- PdPtGe (space group P3m1), (11-20) surface, 6.1 Å film: PBEsol surface energy per unit area 1.55 J/m2
- (11-20)-oriented SrLi2Se2 surface (space group P-3m1), thickness t = 6.4 Å: r2SCAN surface energy per unit area 0.63 J/m2
- (010)-oriented AuPtCa2 surface (space group Amm2), thickness t = 5.8 Å: CHGNet 0.3.0 (machine-learned potential) surface energy per unit area 0.64 J/m2
- HfZn8 (space group I4/mmm), (110) surface, 11.7 Å film: r2SCAN+SOC surface energy per unit area 1.13 J/m2
- (0001)-oriented Sn3In surface (space group P63/mmc), thickness t = 10.9 Å: PET-OMAD-S (machine-learned potential) surface energy per unit area 0.38 J/m2
- (010)-oriented CuYSTe surface (space group P21/c), thickness t = 3.7 Å: PBEsol surface energy per unit area 0.70 J/m2
- LiI (space group Fm-3m), (110) surface, 10.5 Å film: sX-LDA (remark: doubtful: it includes the strain energy of another functional's geometry) surface energy per unit area 0.27 J/m2
- Ca3Pt2Au (space group Cmmm), (010) surface, 14.7 Å film: r2SCAN surface energy per unit area 0.83 J/m2
- K2Ag2GeS4 (space group Fddd), (001) surface, 5.2 Å film: PET-MAD-S 1.6 (machine-learned potential) surface energy per unit area 0.24 J/m2
- (10-10)-oriented Cu4Ti3Ge2 surface (space group P-62m), thickness t = 5.3 Å: HSE06 (remark: doubtful: it includes the strain energy of another functional's geometry) surface energy per unit area 2.13 J/m2
- (110)-oriented Ga3RhSc4 surface (space group P4/mmm), thickness t = 9.3 Å: HSEsol (remark: doubtful: it includes the strain energy of another functional's geometry) surface energy per unit area 1.48 J/m2
- NiAl12 (space group Im-3), (001) surface, 7.5 Å film: MACE-MPA-0 (machine-learned potential) surface energy per unit area 0.90 J/m2
- (101)-oriented RuBaP surface (space group P4/nmm), thickness t = 3.7 Å: optB88-vdW (remark: doubtful: it includes the strain energy of another functional's geometry) surface energy per unit area 0.99 J/m2
- Ta2Nb2Mn (space group I4/mmm), (101) surface, 12.4 Å film: vdW-DF-cx (remark: doubtful: it includes the strain energy of another functional's geometry) surface energy per unit area 3.21 J/m2
- (100)-oriented ordered ZnS0.4Se0.2Te0.4 surface (space group I-4m2), thickness t = 8.1 Å: HSE06 surface energy per unit area 0.30 J/m2
- CaBiO3 (space group P21/c), (010) surface, 9.0 Å film: HSE06 surface energy per unit area 0.65 J/m2
- (110)-oriented SnZrO4 surface (space group C2/c), thickness t = 9.2 Å: r2SCAN+rVV10 (remark: doubtful: it includes the strain energy of another functional's geometry) surface energy per unit area 1.68 J/m2
- (100)-oriented AgNiCo2 surface (space group I4/mmm), thickness t = 3.6 Å: PBEsol surface energy per unit area 1.75 J/m2
- (100)-oriented RhRuBaP2 surface (space group I-4m2), thickness t = 5.9 Å: PET-MAD-S 1.6 (machine-learned potential) surface energy per unit area 1.39 J/m2
- MgYPt2 (space group Fm-3m), (110) surface, 9.4 Å film: SevenNet-l3i5 (machine-learned potential) surface energy per unit area 0.79 J/m2
- (010)-oriented Al5Co6Ge surface (space group Cmmm), thickness t = 6.0 Å: r2SCAN (remark: doubtful) surface energy per unit area 2.21 J/m2
- (010)-oriented Ga4CoIrSc2 surface (space group Amm2), thickness t = 6.1 Å: HISS (remark: doubtful: it includes the strain energy of another functional's geometry) surface energy per unit area 1.82 J/m2
- (10-11)-oriented Ru7Ta6 surface (space group R-3m), thickness t = 13.1 Å: PET-MAD-S 1.6 (machine-learned potential) surface energy per unit area 2.91 J/m2
- (100)-oriented AlIn2N3 surface (space group I-4m2), thickness t = 8.4 Å: LDA (remark: doubtful: it includes the strain energy of another functional's geometry) surface energy per unit area 1.92 J/m2